Calculated properties

crystal  space group  case  measured  method  remark  result
trigonal barium disilicide  P-3m1  [11-20]–[0001] shear strain: +4.5%  -  PBE+D3  -  density of states within about 0.2 eV of the Fermi energy 0.270 states/eV per atom; energy difference ΔE with respect to the unstrained lattice 7.988 meV/atom; shear stress 2.237 GPa
AgCu₂Sn  Pm  +3.6% strain along [001], no Poisson relaxation  -  GGA-PBE  -  density of states within about 0.2 eV of the Fermi energy 0.259 states/eV per atom; uniaxial stress (tension positive) 3.211 GPa
InAlO3  Pm-3m  at 6 GPa  -  PBE+D3(BJ)  -  density of states within about 0.2 eV of the Fermi energy 0.227 states/eV per atom
K2NiF4-type Sr₂VO₄  -  -  -  GGA-PBE  -  density of states within about 0.2 eV of the Fermi energy 0.334 states/eV per atom; spin polarization around the Fermi energy 83.19 %; highest spin magnetic moment among all atomic sites 0.622 Bohr magnetons
CoNi₂Ge₆  I4/mmm  (001) plane strained biaxially by +1%, remaining dimensions unchanged  -  GGA-PBE  -  density of states within about 0.2 eV of the Fermi energy 0.428 states/eV per atom; energy difference ΔE with respect to the unstrained lattice 2.108 meV/atom; average in-plane stress (tensile positive) 2.317 GPa
WCrCuAl₅  P4/mmm  -  -  GGA-PBEsol  doubtful  density of states within about 0.2 eV of the Fermi energy 0.167 states/eV per atom
CoNi₆Cu  P4/mmm  uniaxial strain ∥ [001]: -0.8%  -  GGA-PBE  -  density of states within about 0.2 eV of the Fermi energy 1.150 states/eV per atom; spin polarization around the Fermi energy -70.70 %; highest spin magnetic moment among all atomic sites 1.769 Bohr magnetons
ordered Zr₀.₅Ti₀.₅Si₂  F222  -  -  AM05  -  density of states within about 0.2 eV of the Fermi energy 0.353 states/eV per atom
tungsten carbide  P6₃/mmc  -  -  GGA-PBE  -  density of states within about 0.2 eV of the Fermi energy 0.289 states/eV per atom
Zn3GaPAs2  P-6m2  -  -  r²SCAN  -  density of states within about 0.2 eV of the Fermi energy 0.488 states/eV per atom
LiMg₂Ag  Fm-3m  uniaxial strain ∥ [111]: +1.5%  -  PW91  -  density of states within about 0.2 eV of the Fermi energy 0.347 states/eV per atom; average vF 10.24 10⁵ m/s; energy difference ΔE with respect to the unstrained lattice 1.125 meV/atom; uniaxial stress (tension positive) 1.315 GPa
L10 NiPd  P4/mmm  -  -  r²SCAN  -  density of states within about 0.2 eV of the Fermi energy 1.408 states/eV per atom; average vF 3.023 10⁵ m/s; spin polarization around the Fermi energy -82.39 %; highest spin magnetic moment among all atomic sites 0.934 Bohr magnetons
indium monofluoride  Pm-3m  -  -  r²SCAN  -  density of states within about 0.2 eV of the Fermi energy 0.036 states/eV per atom
AuAg₃  Cmmm  -  -  r²SCAN  -  density of states within about 0.2 eV of the Fermi energy 0.257 states/eV per atom
MgSnSb2  R3m  -  -  GGA-PBEsol  doubtful  density of states within about 0.2 eV of the Fermi energy 0.163 states/eV per atom
NaZn2Ga2  I4/mmm  -  -  DFT-LDA  -  density of states within about 0.2 eV of the Fermi energy 0.414 states/eV per atom
gold  -  -  shear modulus = 27 GPa (fcc), Young's modulus = 77 GPa (293 K), C11 = 192.3 GPa (fcc, 300 K), C12 = 157 GPa (fcc, single crystal, 298 K)  GGA-PBE  -  density of states within about 0.2 eV of the Fermi energy 0.281 states/eV per atom; average vF 13.50 10⁵ m/s; Voigt–Reuss–Hill shear modulus 20.62 GPa; VRH Young's modulus 59.07 GPa; c11 162.2 GPa; c12 137.9 GPa
ordered Hf₀.₅Ti₀.₅N  P4/mmm  in the unit cell of HfZrN₂  -  WC  -  density of states within about 0.2 eV of the Fermi energy 0.466 states/eV per atom; average vF 6.624 10⁵ m/s
ε-Ag3Sn  Pmmn  +1.6% biaxial strain in the (010) plane  -  PBE+SOC  -  density of states within about 0.2 eV of the Fermi energy 0.287 states/eV per atom
hcp palladium  P6₃/mmc  [1-100]–[0001] shear strain: +6.75%  -  rev-vdW-DF2  -  density of states within about 0.2 eV of the Fermi energy 2.336 states/eV per atom; average vF 2.253 10⁵ m/s; energy difference ΔE with respect to the unstrained lattice 6.121 meV/atom; shear stress 1.831 GPa
Ni₃In₂Bi₂  C2/m  under biaxial strain of -2.4% in the (010) plane  -  GGA-PBEsol  -  density of states within about 0.2 eV of the Fermi energy 0.501 states/eV per atom; energy difference ΔE with respect to the unstrained lattice 7.282 meV/atom; average in-plane stress (tensile positive) -2.567 GPa
In₂CO  R-3m  -  -  revTPSS  -  density of states within about 0.2 eV of the Fermi energy 0.193 states/eV per atom; average vF 4.921 10⁵ m/s
ordered Mg₀.₂₅Zn₀.₇₅Se  Pm-3m  -  -  GGA-PBEsol  doubtful  density of states within about 0.2 eV of the Fermi energy 0.237 states/eV per atom
PbSiGe₂  R3m  +2.4% strain along [0001], no Poisson relaxation  -  WC  -  density of states within about 0.2 eV of the Fermi energy 0.166 states/eV per atom; average vF 6.588 10⁵ m/s